DFT results

| crystal | space group | case | method | remark | result |
|---|---|---|---|---|---|
| CoAl | Pm-3m | phosphorus hopping between interstitial positions, at the highest saddle for diffusion in three dimensions, P next to 2 Co and 3 Al, host Al displaced off the lattice sites | r2SCAN | run without spin, though r2SCAN would give the crystal moments | energy ħω of the lower of the two P modes transverse to the diffusion path (frozen lattice) 61 meV; higher vibrational energy ħω of P perpendicular to the migration path (host atoms fixed) 66 meV |
| Ti2AlC | P6_3/mmc | P trapped at a vacancy of Al, P next to 6 Ti and 6 Al | r2SCAN | - | P vibrational energy ħω (lowest of three modes, frozen host lattice) 16 meV; P LVM energy (middle of 3 modes, fixed host) 16 meV; vibrational quantum hν of P in a rigid host (stiffest of three modes) 28 meV |
| Pd | Fm-3m | interstitial phosphorus atom (P_i), most stable site, P next to 6 Pd | r2SCAN | run without spin, though r2SCAN would give the crystal moments | P vibrational energy ħω (lowest of three modes, frozen host lattice) 53 meV; P LVM energy (middle of 3 modes, fixed host) 53 meV; vibrational quantum hν of P in a rigid host (stiffest of three modes) 53 meV |